{"formula": "In4N3As", "sg": "Pmm2", "case": "at 5 GPa", "xc": "DFT-PBEsol", "unit cell dimension a [Å]": 3.601, "unit-cell parameter b [Å]": 7.432, "c-axis length [Å]": 5.159, "volumetric mass density [g/cm³]": 6.929, "average distance from each atom to its closest neighbor [Å]": 2.196, "minimum first-shell distance around In [Å]": 2.131}
{"formula": "NaLaZr2O6", "sg": "Imm2", "case": "+2.4% biaxial strain in the (001) plane", "xc": "DFT-PBEsol", "unit cell dimension a [Å]": 5.921, "unit-cell parameter b [Å]": 8.250, "c-axis length [Å]": 5.625, "volumetric mass density [g/cm³]": 5.323, "average distance from each atom to its closest neighbor [Å]": 2.149, "minimum first-shell distance around La [Å]": 2.348}
{"formula": "GeHf3C3Sn", "sg": "P3m1", "case": "at 6 GPa", "xc": "DFT-PBEsol", "unit cell dimension a [Å]": 3.807, "c-axis length [Å]": 10.70, "volumetric mass density [g/cm³]": 9.434, "average distance from each atom to its closest neighbor [Å]": 2.224}
{"formula": "Co2HfSi2", "sg": "I4/mmm", "xc": "DFT-PBE", "unit cell dimension a [Å]": 3.735, "c-axis length [Å]": 9.639, "volumetric mass density [g/cm³]": 8.706, "average distance from each atom to its closest neighbor [Å]": 2.373, "minimum first-shell distance around Hf [Å]": 2.887, "maximum first-shell Hf–neighbour separation r_max [Å]": 3.049}